{"formula": "hydroxylated wurtzite ZnO(0001) (5.6 bridging OH/nm²) following adsorption of 0.9 HF/nm²", "case": "1.08 nm² cell", "xc": "r2SCAN+rVV10", "remark": "a rebuilt layer, which a real surface needn't reach; the polar slab has an unscreened field", "number of back bonds broken in the simulation cell": 7}
{"formula": "ScCp3 adsorbed on Sc/Si-terminated ScSi(010) (axes c < a < b)", "xc": "r2SCAN+rVV10//rev-vdW-DF2", "remark": "the same calculation in rev-vdW-DF2 missed its lab check", "binding energy to the surface (negative if bound) [eV]": -1.60, "formation energy relative to Sc(s), CH₄(g) and H₂(g) [eV]": 15.03}
{"formula": "zinc-blende Si₀.₅Ge₀.₅", "case": "defect pair of a missing silicon atom and a gallium dopant on a silicon site, an ordered alloy, net spin 1 μB at charge -2 and 0 μB at charge -3", "xc": "HISS", "remark": "the same atoms are lower as another defect; the pair isn't bound at some charges; such barriers missed their lab check, and real ones can be far lower", "classical electron capture barrier at charge -2 from the configuration coordinate diagram [eV]": 0.01, "Marcus barrier height for electron trapping at the defect with charge -2 [eV]": 0.01, "activation barrier for capture of a hole at charge -3, Marcus model [eV]": 1.99}
{"formula": "gas-phase dissociative ionization e⁻ + ZrCp2Me → ZrCpMe⁺ + Cp + 2 e⁻", "xc": "ωB97M-V//ωB97X-D3(BJ)", "remark": "not checked against measurements", "thermochemical threshold Eth(0 K) [eV]": 10.49}
{"formula": "electron attachment to an isolated ScH₂(OH) molecule with dissociation into neutral ScH₂ and the OH⁻ anion", "xc": "PBE0-D3(BJ)//ωB97X-D3(BJ)", "remark": "not checked against measurements", "thermochemical threshold Eth(0 K) [eV]": 3.85}
{"formula": "wet-etch step in which H₃PO₄ in water breaks the Ge-O bond of the GeO₂ cluster model GeCl₃-OGeH₃", "case": "3 further explicit waters, etchant at 1 mol/L, associative path", "xc": "PBE0-D3(BJ)/SMD//B3LYP-D4", "remark": "this method missed its lab check; the change with temperature is unreliable", "log10 of the per-bond transition state theory rate in s⁻¹ at 80 °C in 1 M etchant": 2.5, "log10 of the per-bond transition state theory rate in s⁻¹ at 160 °C in 1 M etchant": 2.3}
{"formula": "gas-phase reaction Ti(OMe)4(PMe3) → Ti(OMe)4 + PMe3", "xc": "PBE0-D3(BJ)", "Ti-P bond distance to the departing ligand in the reactant complex [angstrom]": 2.760, "total Wiberg-Mayer bond order to the dissociating ligand": 0.28, "relaxed force constant of the breaking bond [N/m]": 40, "net Bader charge on the leaving group in the reactant [e]": 0.11, "electronic dissociation energy to unrelaxed fragments [kJ/mol]": 77}
{"formula": "cubic diamond (carbon)", "case": "substitutional antimony dopant, neutral, 1 unpaired electron, 1e20 defects/cm³", "xc": "r2SCAN + T-matrix and Boltzmann transport", "remark": "this method missed its lab check; leaves out scattering by the defect's spin or reorientation; rough, as its electronic state depends on the k-points; the force constants are rough; sensitive to a small gap between the defect's levels", "mean inverse phonon lifetime at 4 THz from the defect mass difference alone [ns⁻¹]": 6.7, "mean inverse phonon lifetime at 6 THz from the defect mass difference alone [ns⁻¹]": 130, "mean inverse phonon lifetime at 8 THz from the defect mass difference alone [ns⁻¹]": 890, "mean inverse phonon lifetime at 12 THz from the defect mass difference alone [ns⁻¹]": 100, "mean inverse phonon lifetime at 16 THz from the defect mass difference alone [ns⁻¹]": 60, "mean inverse phonon lifetime at 24 THz from the defect mass difference alone [ns⁻¹]": 76}
{"formula": "pristine W(110)", "case": "HfCl4 adsorbed on a full inhibitor layer of butanethiol (bound by BuSH → C4H9* + S* + ½ H2; 2.7 per nm²), 1.48 nm² cell", "xc": "transition-state theory on r2SCAN+rVV10", "remark": "not checked against measurements; with estimated vibrations", "Arrhenius E_des for intact molecular desorption at 250 °C [eV]": 0.48, "log10 of the frequency factor for molecular desorption in s⁻¹ at 250 °C": 16.5, "log10 of the molecular desorption rate constant in s⁻¹ at 150 °C": 10.7, "log10 of the molecular desorption rate constant in s⁻¹ at 250 °C": 11.8, "log10 of the molecular desorption rate constant in s⁻¹ at 350 °C": 12.5}
{"formula": "gas-phase ion-pair dissociation e⁻ + WO₂Br₂ → WO₂Br⁺ + Br⁻ + e⁻", "xc": "PBE0-D3(BJ)//ωB97X-D3(BJ)", "remark": "not checked against measurements", "thermochemical threshold Eth(0 K) [eV]": 10.05}
{"formula": "CH₃NHC on Rh(111)", "xc": "rev-vdW-DF2", "net Bader charge of the adsorbate [e]": -0.06, "work function change upon adsorption at one adsorbate per 1.01 nm² [eV]": -0.98, "highest-frequency harmonic mode of the adsorbate [1/cm]": 3440}
{"formula": "TaN(001)/a-SiO₂/TaN(001) stack with 4.0 extra O atoms per nm²", "case": "mean line of the regular Si atoms 3 to 5.5 Å from the metal in the amorphous SiO2 in a stack", "xc": "LAK ΔSCF on r2SCAN geometries", "remark": "one small model of the interface; the oxide's binding energies are probably too high", "Si 2p BE (vs. EF, calibrated to one measured line) [eV]": 103.77}